Simulation summary

Compound	Case	Functional	Remark	Segregation energy from the film's middle (negative if favorable) [eV per Si]
a free-standing (100) film of 6 cation layers cut from polar orthorhombic (Pca21) HfO2	polar axis c, 1×2 cell, bare, doped with 1 Si for Hf per 51 Å² cell, dopants in the outermost cation layer	PBEsol on r2SCAN+rVV10 geometries	the same calculation in r2SCAN+rVV10 missed its lab check; the doped film is only metastable; includes the doped film's leaving its phase with the dopants in the middle	-0.396